Relaxed structures from a DFT study of these cases:
- an O vacancy with added NH near the interface of amorphous Al2O3 on amorphous SiO2
- an O vacancy near the interface of amorphous Al2O3 on amorphous SiO2

They can include metastable forms and reference structures, such as a clean host or a free molecule. Learned potentials proposed many of the starting structures, and made any amorphous part.

A periodic cell (Al52HNO147Si35, charge +3, net moment 1 μB), relaxed in r2SCAN:
236
Lattice="11 0 0 0 11 0 0 0 24.3453" pbc="T T T"
Al 5.334 1.047 0.141
Al 2.434 8.385 0.062
Al 2.49 2.961 0.176
O 2.899 6.368 0.237
Si 7.104 7.452 0.244
O 1.05 1.977 0.368
Si 8.878 5.187 0.401
O 4.227 8.72 0.367
O 4.066 2.217 0.535
Al 5.993 4.863 0.587
O 2.409 10.291 0.574
Al 0.924 0.226 0.723
Al 10.518 2.839 0.807
O 9.425 1.581 1.149
O 7.644 4.383 1.151
O 6.056 6.584 1.196
Al 9.824 7.822 1.224
O 8.072 8.353 1.24
O 9.55 6.087 1.618
Al 3.858 10.03 1.608
O 1.873 8.003 1.709
O 5.131 0.244 1.752
O 2.619 3.755 1.819
Al 2.4 6.327 1.977
O 5.428 4.171 2.094
Al 4.167 3.005 2.195
O 10.905 3.572 2.382
Al 8.498 1.301 2.543
O 0.647 10.887 2.469
O 10.524 8.577 2.587
Al 7.381 9.136 2.811
O 7.49 10.879 2.78
O 1.134 5.563 2.941
Al 5.415 6.812 2.947
Al 1.282 9.209 2.875
Al 7.104 4.153 2.996
Al 10.312 5.187 2.953
O 5.771 8.507 2.96
O 7.1 2.321 3.116
O 3.062 9.906 3.169
Al 5.925 0.913 3.267
Al 1.495 3.731 3.259
O 3.668 6.457 3.268
O 4.427 2.066 3.654
O 8.755 4.464 3.672
Al 0.343 0.896 3.865
O 9.631 1.412 3.916
O 1.644 2.052 3.944
O 6.372 5.644 3.966
O 8.379 8.408 4.046
O 10.153 6.311 4.308
Al 10.197 8.06 4.307
O 2.728 4.142 4.517
O 0.993 8.531 4.513
Al 3.867 10.304 4.668
O 5.544 10.866 4.67
Al 3.039 5.816 4.918
Al 3.182 2.389 5.006
Al 9.415 2.457 5.326
O 10.816 3.526 5.309
Al 9.19 5.205 5.374
O 0.277 10.912 5.386
O 3.034 0.58 5.588
O 3.549 8.817 5.589
Al 6.269 5.97 5.792
Al 7.898 8.274 5.759
O 4.43 5.814 5.942
O 8.368 3.693 6.033
Al 1.861 8.348 6.001
O 8.08 6.44 6.056
O 6.15 7.768 6.096
O 9.822 8.429 6.13
O 7.969 10.105 6.073
Al 6.474 0.059 6.218
O 1.996 6.637 6.3
Al 9.699 10.508 6.314
Al 1.617 0.186 6.528
O 9.549 1.319 6.638
O 6.546 1.695 6.611
O 3.561 3.018 6.718
O 10.372 5.556 6.751
Al 4.745 8.51 6.822
Al 0.048 3.989 6.975
Al 7.124 3.189 7.143
O 6.135 4.637 7.056
Al 4.367 4.609 7.349
O 1.724 9.588 7.34
O 5.6 9.987 7.251
Al 9.746 6.974 7.545
O 1.281 1.517 7.61
O 1.583 4.291 7.706
Al 1.746 6.047 8.125
O 10.103 10.547 8.058
Al 10.542 1.365 8.239
Al 2.522 2.811 8.212
O 10.193 3.153 8.314
O 3.501 5.827 8.496
O 0.297 7.318 8.492
O 8.69 8.127 8.488
O 4.027 8.662 8.472
O 8.73 5.714 8.744
O 7.461 3.256 8.934
O 4.402 3.624 9.02
Al 2.535 9.422 8.951
Al 5.697 9.532 8.984
Al 8.899 9.759 9.02
Al 9.039 4.07 9.291
O 7.316 10.314 9.313
Al 7.736 6.974 9.444
O 6.206 7.868 9.665
O 5.09 0.021 9.752
O 2.029 2.677 9.905
Al 5.983 3.584 9.864
O 2.504 10.851 9.936
N 1.288 5.294 9.977
O 10.937 0.999 10.068
Al 3.943 5.206 10.15
Al 0.078 8.094 10.129
H 0.302 5.488 10.192
O 1.847 8.304 10.269
O 5.744 5.23 10.474
O 9.991 9.632 10.475
Al 6.707 0.52 10.561
Al 1.691 1.197 10.783
O 8.436 0.813 10.936
O 9.758 4.08 10.867
Si 9.896 0.21 11.084
O 6.057 2.286 11.087
O 3.965 6.781 11.082
O 7.8 6.714 11.177
Al 4.084 10.749 11.155
Al 1.524 3.855 11.258
Al 5.867 6.947 11.271
O 10.338 7.169 11.324
O 3.318 4.158 11.623
Si 2.893 7.912 11.565
O 3.715 9.217 11.827
O 5.836 10.835 11.993
O 3.138 0.924 12.071
O 0.982 2.297 12.135
O 7.587 3.925 12.242
Si 9.041 6.961 12.242
Si 9.177 4.168 12.372
O 10.457 0.363 12.585
Si 6.466 2.875 12.617
O 0.938 4.902 12.564
O 1.97 7.358 12.743
O 6.01 7.723 12.83
O 9.274 5.608 13.089
Si 10.838 1.836 13.237
Si 3.697 3.996 13.245
O 8.585 8.171 13.204
O 9.71 2.958 13.268
O 5.291 3.766 13.273
O 6.924 1.621 13.522
Si 1.645 5.969 13.54
Si 6.126 0.193 13.552
Si 3.269 1.077 13.712
Si 7.081 8.357 13.851
O 3.072 2.67 13.955
O 3.086 5.295 13.991
O 4.692 0.518 14.216
O 6.914 9.96 14.179
O 2.176 0.155 14.44
O 0.672 6.35 14.746
O 0.151 1.619 14.788
O 7.038 7.657 15.298
Si 1.092 0.569 15.575
O 0.29 10.316 16.143
Si 10.991 6.487 16.192
O 9.805 5.406 16.438
O 10.346 7.957 16.423
O 1.849 1.308 16.768
Si 6.875 7.816 16.888
Si 10.693 9.302 17.247
O 1.153 6.263 17.281
O 5.413 7.255 17.287
O 7.088 9.393 17.323
O 8.156 1.163 17.596
O 7.819 6.714 17.606
O 1.699 3.728 17.65
Si 8.847 5.482 17.751
O 8.181 3.991 17.931
O 3.181 8.238 17.914
O 9.45 9.954 18.024
Si 1.882 2.202 18.087
Si 7.97 10.568 18.078
Si 1.878 5.211 18.248
O 3.441 5.633 18.288
Si 4.222 7.058 18.324
O 0.704 8.952 18.447
Si 8.006 2.501 18.566
O 3.302 1.991 18.842
O 9.756 5.99 19.005
Si 2.205 8.967 18.969
O 2.667 10.484 19.147
O 0.743 1.686 19.157
O 6.528 2.267 19.223
O 7.312 10.755 19.564
O 1.15 5.214 19.71
O 9.063 2.439 19.83
Si 3.345 0.743 19.873
O 4.704 7.256 19.872
Si 6.342 0.93 20.143
O 4.843 0.373 20.222
Si 10.711 5.709 20.277
O 2.329 8.146 20.363
Si 0.807 1.366 20.75
O 2.367 1.117 21.144
O 9.79 4.676 21.117
Si 3.658 7.544 21.081
Si 9.595 3.105 21.21
O 10.863 0.152 21.261
O 0.003 6.834 21.371
O 0.104 2.578 21.564
O 6.632 1.355 21.652
O 3.346 6.231 21.951
O 4.285 8.669 22.057
O 9.965 8.996 22.071
O 8.616 2.775 22.445
Si 0.041 7.873 22.582
Si 10.073 10.536 22.552
O 8.617 0.171 22.779
Si 7.697 1.498 22.838
O 1.538 8.329 22.948
O 2.458 4.113 23.281
Si 3.423 5.391 23.321
Si 5.059 9.189 23.342
O 5.121 10.763 23.381
O 6.473 8.403 23.488
O 4.951 4.924 23.608
O 7.973 6.258 23.877
O 10.848 10.543 23.942
O 10.42 7.446 24.011
O 6.87 1.768 24.193
O 9.994 4.213 24.204

A periodic cell (Al52HNO147Si35, charge +3, net moment 1 μB), relaxed in r2SCAN:
236
Lattice="11 0 0 0 11 0 0 0 24.3453" pbc="T T T"
Al 2.413 8.369 0.02
Al 5.355 1.012 0.1
Al 2.501 2.917 0.123
O 2.884 6.348 0.186
Si 7.106 7.415 0.21
O 1.048 1.953 0.341
O 4.205 8.711 0.332
Si 8.881 5.151 0.381
O 4.078 2.175 0.488
Al 5.99 4.819 0.56
O 2.368 10.274 0.56
Al 0.881 0.211 0.71
Al 10.526 2.815 0.802
O 7.645 4.349 1.13
O 9.445 1.548 1.158
O 6.059 6.545 1.162
Al 9.828 7.774 1.182
O 8.074 8.312 1.208
O 9.552 6.045 1.603
Al 3.832 10.023 1.566
O 5.132 0.208 1.711
O 1.868 7.98 1.674
O 2.634 3.708 1.766
Al 2.392 6.304 1.921
O 5.43 4.126 2.069
Al 4.174 2.951 2.157
O 10.91 3.543 2.376
Al 8.498 1.269 2.541
O 10.512 8.536 2.547
O 0.609 10.871 2.461
Al 7.402 9.098 2.786
Al 1.256 9.199 2.815
O 7.491 10.841 2.754
Al 10.318 5.16 2.948
O 1.174 5.526 2.929
Al 5.436 6.78 2.897
O 5.797 8.466 2.945
Al 7.114 4.112 2.974
O 7.086 2.28 3.084
O 3.052 9.893 3.137
Al 5.926 0.868 3.228
Al 1.516 3.683 3.193
O 3.69 6.426 3.191
O 4.412 2.003 3.623
O 8.752 4.411 3.673
Al 0.316 0.872 3.876
O 9.598 1.366 3.936
O 1.653 1.998 3.887
O 6.349 5.613 3.949
O 8.389 8.384 4.043
O 10.162 6.28 4.295
Al 10.194 8.019 4.279
O 2.761 4.074 4.46
O 0.967 8.565 4.463
Al 3.855 10.307 4.631
O 5.541 10.831 4.64
Al 3.07 5.754 4.779
Al 3.157 2.336 4.971
Al 9.133 5.207 5.321
Al 9.409 2.366 5.378
O 10.884 3.304 5.403
O 0.228 10.895 5.419
O 2.995 0.544 5.596
O 3.566 8.816 5.563
Al 7.887 8.237 5.745
Al 6.222 5.956 5.763
O 4.375 5.762 5.931
Al 1.883 8.345 5.894
O 8.033 6.412 6.042
O 8.42 3.669 6.071
O 1.972 6.603 6.074
O 6.121 7.751 6.106
O 7.971 10.05 6.064
Al 6.504 0.049 6.163
O 9.833 8.357 6.16
Al 9.687 10.419 6.407
Al 1.574 0.134 6.539
O 6.546 1.698 6.499
O 9.471 1.235 6.721
O 3.5 2.979 6.737
O 10.333 5.5 6.701
Al 4.756 8.564 6.818
Al 10.92 3.913 7.013
O 6.109 4.599 6.999
Al 7.11 3.165 7.101
O 5.61 10.032 7.229
Al 4.351 4.535 7.315
O 1.688 9.492 7.302
Al 9.738 6.912 7.556
O 1.218 1.431 7.664
Al 1.744 5.958 7.718
O 1.458 4.232 7.764
Al 2.396 2.75 8.152
O 10.118 10.472 8.16
Al 10.46 1.294 8.3
O 10.129 3.101 8.399
O 3.333 5.822 8.496
O 0.417 6.911 8.503
O 8.771 8.121 8.538
O 4.039 8.715 8.46
O 8.69 5.698 8.737
O 7.393 3.239 8.903
Al 2.486 9.361 8.921
O 4.437 3.736 9.032
Al 5.724 9.635 8.964
Al 8.926 9.728 9.214
Al 8.945 4.041 9.299
O 7.325 10.418 9.307
Al 7.736 7.009 9.424
O 6.22 7.949 9.641
O 5.075 0.16 9.692
O 2.065 2.61 9.898
Al 5.99 3.654 9.874
O 2.447 10.798 9.905
Al 4.03 5.289 10.086
O 10.842 1.042 10.154
Al 0.536 7.145 10.245
O 1.966 8.174 10.229
O 5.83 5.333 10.421
Al 6.684 0.662 10.511
Al 1.578 1.11 10.749
H 10.976 4.997 10.663
N 0.956 5.359 10.83
O 9.488 9.933 10.827
O 8.292 1.308 10.876
O 9.567 4.2 10.911
O 4.042 6.793 11.113
Al 4.067 10.839 11.08
Si 9.627 0.475 11.185
O 5.963 2.469 11.178
O 7.82 6.854 11.171
Al 1.711 3.681 11.263
Al 5.929 7.044 11.267
O 10.309 7.538 11.305
Si 3.01 7.971 11.533
O 3.372 4.212 11.631
O 3.809 9.284 11.756
O 3.033 0.927 12.021
O 5.819 10.965 11.95
O 0.941 2.352 12.163
Si 9.041 7.224 12.217
O 0.942 5.117 12.333
O 7.537 4.079 12.482
Si 9.104 4.379 12.457
O 10.128 0.697 12.704
Si 6.425 2.98 12.703
O 2.038 7.479 12.72
O 5.993 7.783 12.842
O 9.323 5.857 13.035
O 8.54 8.358 13.226
Si 10.769 2.044 13.325
Si 3.691 4.041 13.277
O 9.845 3.335 13.406
O 5.263 3.865 13.412
Si 6.059 0.273 13.53
Si 1.659 6.136 13.517
O 6.859 1.697 13.577
Si 3.172 1.103 13.661
O 3.004 2.709 13.89
Si 7.037 8.45 13.874
O 2.982 5.318 13.976
O 4.598 0.57 14.155
O 6.793 10.038 14.201
O 2.062 0.204 14.382
O 0.59 6.375 14.644
O 0.151 1.775 14.852
O 7.033 7.713 15.296
Si 1.036 0.629 15.578
Si 10.948 6.505 16.142
O 0.195 10.388 16.11
O 9.755 5.438 16.371
O 10.355 7.99 16.365
O 1.871 1.28 16.767
Si 6.849 7.832 16.89
O 1.155 6.229 17.159
O 5.386 7.254 17.238
Si 10.668 9.331 17.219
O 7.046 9.408 17.337
O 8.144 1.164 17.58
O 1.696 3.711 17.608
O 7.797 6.726 17.589
Si 8.826 5.499 17.716
O 8.185 3.996 17.902
O 3.17 8.26 17.88
O 9.421 9.939 18.019
Si 1.884 2.194 18.082
Si 7.95 10.573 18.078
Si 1.866 5.208 18.18
O 3.423 5.639 18.215
Si 4.199 7.068 18.278
O 0.705 8.978 18.389
Si 8.002 2.508 18.548
O 3.304 1.994 18.834
O 9.772 6.016 18.933
Si 2.197 8.977 18.944
O 0.744 1.684 19.147
O 6.519 2.28 19.199
O 2.655 10.49 19.16
O 1.14 5.237 19.639
O 7.31 10.776 19.569
O 9.054 2.433 19.809
O 4.683 7.24 19.829
Si 3.339 0.75 19.875
Si 6.331 0.951 20.131
O 4.839 0.38 20.213
Si 10.701 5.721 20.222
O 2.312 8.133 20.325
Si 0.8 1.364 20.747
Si 3.638 7.525 21.04
O 2.368 1.145 21.142
O 9.779 4.687 21.052
O 10.901 0.115 21.242
Si 9.595 3.118 21.182
O 10.997 6.841 21.32
O 0.09 2.578 21.545
O 6.61 1.397 21.638
O 3.337 6.206 21.909
O 4.273 8.641 22.025
O 9.926 8.973 22.073
O 8.596 2.813 22.413
Si 10.071 10.521 22.513
Si 0.021 7.857 22.552
O 8.626 0.198 22.707
Si 7.704 1.518 22.802
O 1.515 8.336 22.91
O 2.463 4.08 23.238
Si 3.419 5.365 23.278
Si 5.053 9.158 23.307
O 5.139 10.731 23.339
O 6.46 8.359 23.46
O 4.946 4.904 23.581
O 7.979 6.219 23.851
O 10.809 10.524 23.928
O 10.434 7.378 23.982
O 6.89 1.748 24.174
O 9.997 4.175 24.187

A periodic cell (Al52HNO147Si35, charge +4), relaxed in r2SCAN:
236
Lattice="11 0 0 0 11 0 0 0 24.3453" pbc="T T T"
Al 2.446 8.425 0.041
Al 5.37 1.051 0.139
Al 2.526 2.961 0.149
O 2.909 6.4 0.211
Si 7.129 7.464 0.238
O 1.072 1.994 0.369
Si 8.895 5.197 0.41
O 4.241 8.749 0.36
O 4.102 2.223 0.522
Al 6.014 4.872 0.598
O 2.425 10.326 0.567
Al 0.935 0.246 0.73
Al 10.549 2.86 0.815
O 9.454 1.604 1.186
O 7.666 4.389 1.165
O 6.085 6.596 1.196
Al 9.851 7.821 1.215
O 8.101 8.369 1.226
O 9.548 6.094 1.64
Al 3.869 10.053 1.608
O 1.906 8.046 1.697
O 5.158 0.256 1.752
O 2.659 3.769 1.783
Al 2.423 6.37 1.947
O 5.454 4.185 2.109
Al 4.198 3.011 2.186
O 10.926 3.599 2.389
O 0.646 10.906 2.475
Al 8.519 1.319 2.581
O 10.546 8.57 2.583
Al 7.415 9.146 2.805
O 7.519 10.891 2.801
O 1.163 5.589 2.902
Al 5.45 6.831 2.938
Al 1.29 9.232 2.868
Al 7.14 4.162 3.011
Al 10.328 5.212 2.969
O 5.804 8.523 2.955
O 7.112 2.332 3.127
Al 1.542 3.764 3.197
O 3.695 6.492 3.243
O 3.067 9.95 3.17
Al 5.941 0.923 3.274
O 4.43 2.079 3.66
O 8.791 4.452 3.718
Al 0.361 0.923 3.873
O 1.662 2.085 3.906
O 9.652 1.442 3.95
O 6.397 5.662 3.976
O 8.403 8.396 4.042
Al 10.22 8.047 4.302
O 10.213 6.301 4.354
O 2.758 4.182 4.471
O 1.006 8.553 4.505
Al 3.865 10.355 4.669
O 5.551 10.873 4.671
Al 3.069 5.85 4.866
Al 3.152 2.429 4.989
Al 9.464 2.438 5.398
Al 9.216 5.215 5.395
O 0.294 10.94 5.403
O 10.924 3.415 5.477
O 3.04 0.633 5.611
O 3.559 8.849 5.574
Al 7.918 8.285 5.75
Al 6.28 5.985 5.788
O 4.423 5.875 5.945
Al 1.876 8.391 5.983
O 8.425 3.698 6.093
O 8.117 6.449 6.102
O 6.174 7.778 6.082
O 9.84 8.434 6.135
O 7.982 10.103 6.077
Al 6.488 0.061 6.212
O 1.994 6.662 6.297
Al 9.718 10.483 6.337
Al 1.622 0.223 6.55
O 6.519 1.708 6.575
O 9.533 1.28 6.698
O 3.381 3.147 6.728
O 10.421 5.532 6.808
Al 4.763 8.523 6.794
O 6.104 4.623 7.019
Al 7.113 3.186 7.124
Al 10.986 3.941 7.118
Al 4.336 4.644 7.323
O 1.738 9.608 7.336
O 5.612 9.993 7.253
Al 9.723 6.965 7.537
O 1.285 1.533 7.665
Al 1.74 6.215 8.076
O 10.123 10.5 8.088
O 1.443 4.311 8.178
Al 10.536 1.315 8.295
Al 2.619 2.737 8.321
O 10.128 3.092 8.408
O 4.026 8.642 8.442
O 3.455 5.822 8.494
O 0.291 7.351 8.49
O 8.687 8.101 8.506
O 8.699 5.671 8.751
O 7.389 3.22 8.924
Al 2.543 9.409 8.946
O 4.344 3.586 8.991
Al 5.697 9.518 8.983
Al 8.895 9.733 9.043
Al 8.941 4.025 9.336
O 7.313 10.297 9.33
Al 7.723 6.947 9.448
N 1.189 4.984 9.564
H 0.17 5.058 9.631
O 6.194 7.849 9.662
O 5.081 0.008 9.752
Al 5.924 3.543 9.856
O 2.07 2.56 9.967
O 2.498 10.81 9.958
O 10.928 0.954 10.114
Al 3.931 5.209 10.15
Al 0.068 8.089 10.147
O 1.852 8.259 10.245
O 5.717 5.204 10.433
O 9.966 9.612 10.513
Al 6.695 0.506 10.572
Al 1.669 1.119 10.852
O 9.704 4.046 10.882
O 8.416 0.808 10.959
Si 9.867 0.187 11.128
O 6.022 2.273 11.093
O 3.952 6.759 11.088
Al 1.476 3.792 11.202
O 7.767 6.679 11.181
Al 4.082 10.731 11.164
Al 5.855 6.934 11.27
O 10.303 7.135 11.296
O 3.269 4.156 11.568
Si 2.884 7.9 11.565
O 3.734 9.187 11.809
O 5.815 10.835 12.004
O 3.103 0.861 12.104
O 0.951 2.278 12.158
Si 9.022 6.942 12.232
O 7.553 3.922 12.261
Si 9.145 4.158 12.394
O 0.899 4.966 12.36
O 10.421 0.352 12.629
Si 6.423 2.88 12.621
O 1.939 7.387 12.735
O 6.001 7.724 12.824
O 9.245 5.603 13.099
O 5.237 3.788 13.231
Si 3.639 3.988 13.205
O 8.574 8.173 13.175
Si 10.808 1.832 13.268
O 9.687 2.959 13.299
Si 1.564 5.954 13.434
O 6.878 1.634 13.537
Si 6.106 0.193 13.565
Si 3.249 1.055 13.738
Si 7.079 8.364 13.836
O 3.053 2.654 13.93
O 2.99 5.273 13.928
O 4.673 0.497 14.239
O 6.914 9.964 14.173
O 2.158 0.149 14.482
O 0.579 6.299 14.648
O 0.135 1.624 14.817
O 7.048 7.661 15.284
Si 1.07 0.571 15.606
Si 10.982 6.465 16.126
O 0.264 10.312 16.156
O 9.796 5.395 16.429
O 10.352 7.941 16.393
O 1.816 1.295 16.812
Si 6.877 7.821 16.871
O 1.183 6.244 17.172
Si 10.692 9.272 17.243
O 5.403 7.299 17.263
O 7.101 9.395 17.313
O 8.184 1.153 17.615
O 7.802 6.701 17.584
O 1.721 3.73 17.653
Si 8.85 5.487 17.747
O 3.182 8.276 17.924
O 8.203 3.99 17.953
O 9.446 9.911 18.036
Si 1.886 2.21 18.116
Si 7.981 10.558 18.088
Si 1.891 5.233 18.196
O 3.451 5.663 18.257
Si 4.226 7.088 18.313
O 0.704 8.921 18.443
Si 8.033 2.498 18.581
O 3.317 1.986 18.847
O 9.76 6.04 18.98
Si 2.196 8.98 18.991
O 0.757 1.729 19.208
O 6.547 2.254 19.224
O 2.627 10.501 19.206
O 7.314 10.74 19.57
O 1.157 5.286 19.653
O 9.075 2.428 19.849
Si 3.348 0.758 19.902
O 4.718 7.273 19.858
Si 6.346 0.917 20.145
O 4.848 0.362 20.224
Si 10.722 5.753 20.25
O 2.339 8.139 20.369
Si 0.824 1.383 20.799
O 9.815 4.695 21.066
Si 3.681 7.553 21.078
O 2.399 1.171 21.179
Si 9.614 3.131 21.214
O 10.946 0.115 21.278
O 0.011 6.858 21.363
O 6.639 1.373 21.648
O 0.092 2.577 21.614
O 3.375 6.238 21.941
O 4.296 8.683 22.055
O 9.93 8.992 22.128
O 8.576 2.86 22.423
Si 10.102 10.539 22.547
Si 0.032 7.882 22.591
O 8.671 0.246 22.743
Si 7.719 1.542 22.826
O 1.526 8.389 22.935
O 2.481 4.125 23.266
Si 3.444 5.404 23.315
Si 5.082 9.2 23.337
O 5.167 10.774 23.368
O 6.489 8.403 23.479
O 4.968 4.937 23.621
O 7.999 6.265 23.878
O 10.486 7.391 24.032
O 10.836 10.555 23.97
O 6.905 1.782 24.192
O 10.004 4.217 24.203

A periodic cell (Al52HNO147Si35, charge +4), relaxed in r2SCAN:
236
Lattice="11 0 0 0 11 0 0 0 24.3453" pbc="T T T"
Al 2.411 8.374 0.016
Al 5.35 1.012 0.099
Al 2.493 2.912 0.118
O 2.873 6.354 0.181
Si 7.102 7.417 0.206
O 1.039 1.948 0.335
O 4.204 8.717 0.328
Si 8.866 5.15 0.375
O 4.073 2.176 0.48
Al 5.973 4.822 0.554
O 2.367 10.276 0.556
Al 0.88 0.207 0.71
Al 10.521 2.812 0.794
O 7.629 4.349 1.122
O 9.437 1.547 1.158
O 6.052 6.547 1.155
Al 9.824 7.773 1.182
O 8.072 8.312 1.205
O 9.538 6.042 1.596
Al 3.829 10.023 1.57
O 5.128 0.211 1.709
O 1.87 7.987 1.673
O 2.618 3.69 1.768
Al 2.386 6.311 1.917
O 5.415 4.125 2.063
Al 4.164 2.944 2.154
O 10.895 3.54 2.372
Al 8.491 1.265 2.545
O 10.513 8.531 2.548
O 0.606 10.87 2.461
Al 7.398 9.095 2.786
Al 1.257 9.197 2.82
O 7.486 10.839 2.754
Al 10.31 5.161 2.933
O 1.155 5.52 2.905
Al 5.428 6.783 2.892
O 5.791 8.467 2.94
Al 7.094 4.112 2.966
O 7.083 2.283 3.082
O 3.049 9.895 3.14
Al 5.92 0.868 3.229
Al 1.507 3.679 3.196
O 3.68 6.422 3.19
O 4.404 2.003 3.623
O 8.739 4.431 3.663
Al 0.309 0.858 3.883
O 9.594 1.362 3.937
O 1.633 2.001 3.905
O 6.341 5.609 3.941
O 8.388 8.377 4.041
O 10.158 6.275 4.29
Al 10.193 8.022 4.282
O 2.745 4.076 4.462
O 0.967 8.558 4.465
Al 3.854 10.305 4.635
O 5.54 10.83 4.639
Al 3.075 5.752 4.787
Al 3.157 2.338 4.98
Al 9.129 5.2 5.325
Al 9.403 2.343 5.391
O 10.869 3.309 5.396
O 0.228 10.886 5.423
O 2.993 0.544 5.594
O 3.568 8.814 5.564
Al 7.886 8.229 5.747
Al 6.221 5.954 5.762
O 4.38 5.755 5.931
Al 1.887 8.344 5.899
O 8.026 6.402 6.028
O 8.422 3.658 6.06
O 1.975 6.6 6.076
O 6.121 7.748 6.105
O 7.977 10.043 6.06
Al 6.511 0.041 6.159
O 9.835 8.346 6.16
Al 9.692 10.402 6.42
Al 1.576 0.132 6.544
O 6.57 1.694 6.482
O 9.48 1.222 6.731
O 3.507 2.977 6.736
O 10.329 5.492 6.693
Al 4.76 8.565 6.821
Al 10.927 3.907 7.019
O 6.115 4.594 6.995
Al 7.114 3.162 7.105
O 5.617 10.032 7.23
Al 4.359 4.532 7.321
O 1.691 9.491 7.305
Al 9.754 6.91 7.568
O 1.22 1.435 7.662
Al 1.761 5.956 7.724
O 1.467 4.231 7.757
Al 2.408 2.748 8.159
O 10.126 10.463 8.171
Al 10.469 1.287 8.313
O 10.13 3.096 8.397
O 3.348 5.818 8.496
O 0.425 6.901 8.503
O 8.778 8.117 8.54
O 4.043 8.717 8.46
O 8.7 5.694 8.733
O 7.397 3.237 8.902
Al 2.491 9.364 8.925
O 4.44 3.727 9.033
Al 5.728 9.634 8.968
Al 8.93 9.721 9.224
Al 8.949 4.036 9.304
O 7.331 10.414 9.311
Al 7.739 7.002 9.421
O 6.225 7.947 9.636
O 5.083 0.162 9.693
O 2.066 2.612 9.901
Al 5.994 3.65 9.877
O 2.454 10.803 9.905
Al 4.036 5.285 10.092
O 10.849 1.036 10.161
Al 0.544 7.144 10.247
O 1.973 8.174 10.226
O 5.837 5.331 10.416
Al 6.689 0.663 10.515
H 10.981 4.996 10.665
Al 1.586 1.111 10.757
N 0.961 5.36 10.832
O 9.48 9.936 10.842
O 8.3 1.313 10.868
O 9.575 4.199 10.913
O 4.048 6.792 11.113
Al 4.076 10.842 11.082
Si 9.631 0.481 11.194
O 5.971 2.469 11.183
O 7.824 6.854 11.169
Al 1.717 3.682 11.268
Al 5.932 7.044 11.265
O 10.308 7.548 11.293
Si 3.017 7.972 11.531
O 3.379 4.213 11.632
O 3.817 9.284 11.751
O 3.041 0.929 12.023
O 5.827 10.965 11.953
O 0.947 2.352 12.167
Si 9.045 7.228 12.212
O 0.949 5.117 12.334
O 7.545 4.084 12.485
Si 9.111 4.383 12.459
O 10.126 0.706 12.712
Si 6.433 2.984 12.708
O 2.04 7.481 12.716
O 5.997 7.786 12.839
O 9.335 5.864 13.03
O 8.545 8.36 13.226
Si 10.775 2.052 13.329
Si 3.699 4.044 13.279
O 9.854 3.345 13.413
O 5.271 3.868 13.416
Si 6.067 0.278 13.533
Si 1.666 6.138 13.514
O 6.87 1.7 13.579
Si 3.182 1.107 13.662
O 3.01 2.713 13.892
Si 7.041 8.456 13.867
O 2.988 5.322 13.978
O 4.608 0.575 14.158
O 6.799 10.04 14.205
O 2.073 0.207 14.386
O 0.595 6.379 14.641
O 0.16 1.782 14.857
O 7.032 7.716 15.293
Si 1.042 0.631 15.573
Si 10.951 6.507 16.133
O 0.196 10.388 16.098
O 9.754 5.443 16.37
O 10.353 7.989 16.37
O 1.868 1.268 16.78
Si 6.851 7.84 16.882
O 1.154 6.231 17.157
O 5.382 7.278 17.245
Si 10.67 9.337 17.206
O 7.055 9.411 17.337
O 8.141 1.17 17.58
O 1.689 3.707 17.61
O 7.785 6.724 17.589
Si 8.827 5.503 17.712
O 8.185 4.002 17.904
O 3.156 8.245 17.886
O 9.423 9.945 18.012
Si 1.881 2.191 18.086
Si 7.953 10.58 18.076
Si 1.864 5.205 18.171
O 3.425 5.633 18.206
Si 4.197 7.058 18.285
O 0.705 8.993 18.386
Si 8.005 2.515 18.545
O 3.302 1.998 18.841
O 9.764 6.024 18.936
Si 2.192 8.982 18.949
O 0.744 1.684 19.157
O 6.522 2.283 19.202
O 2.67 10.488 19.163
O 1.143 5.25 19.632
O 7.312 10.778 19.567
O 9.053 2.435 19.808
O 4.675 7.237 19.834
Si 3.34 0.757 19.883
Si 6.332 0.949 20.13
O 4.841 0.381 20.218
Si 10.706 5.731 20.217
O 2.304 8.134 20.328
Si 0.798 1.358 20.756
O 9.786 4.688 21.039
Si 3.633 7.525 21.047
O 2.368 1.141 21.149
O 10.91 0.1 21.242
Si 9.597 3.121 21.18
O 10.997 6.841 21.324
O 6.61 1.409 21.634
O 0.081 2.568 21.557
O 3.316 6.208 21.909
O 4.263 8.644 22.027
O 9.903 8.967 22.085
O 8.577 2.833 22.4
Si 10.066 10.514 22.506
Si 0.005 7.86 22.555
O 8.631 0.216 22.698
Si 7.703 1.527 22.805
O 1.5 8.364 22.904
O 2.446 4.082 23.241
Si 3.404 5.365 23.277
Si 5.053 9.162 23.305
O 5.148 10.735 23.329
O 6.458 8.361 23.453
O 4.931 4.904 23.574
O 7.978 6.225 23.843
O 10.794 10.524 23.933
O 10.46 7.367 23.994
O 6.887 1.753 24.173
O 9.978 4.167 24.179
